DFT results

gamma-Y2Si2O7; r2SCAN; average net Bader charge per Y atom 2.31 e; average net Bader charge per Si atom 3.33 e; average net Bader charge per O atom -1.61 e
Ni7Rh2Pd in P-1; r2SCAN; average net Bader charge per Ni atom 0.11 e; average net Bader charge per Rh atom -0.25 e; average net Bader charge per Pd atom -0.30 e